Ge(110)-H surface, neutral Se atom on Ge's site, 1.36 nm² cell / rev-vdW-DF2//r2SCAN+rVV10 (remark: r2SCAN+rVV10 missed its lab check; the dopant has lost some of that site's bonds) / segregation energy from the sixth atomic layer to the top atomic layer (negative if favourable): -0.71 eV / segregation energy from the sixth atomic layer to the top atomic layer, with that site's H gone to the gas as ½ H2 (negative if favourable): -1.08 eV